DFT results

Formula	System	Method	Interatomic distance d_H–Mg from the defect H, averaged over 3 adjacent Mg atoms [Å]	F-H bond distance at the defect site [Å]	net μ<sub>spin</sub> [μB]
rock-salt MgO	fluorine-hydrogen pair (F<sub>O</sub>–H<sub>i</sub>), 0 charge state, C_3v configuration	r²SCAN	1.763	1.892	0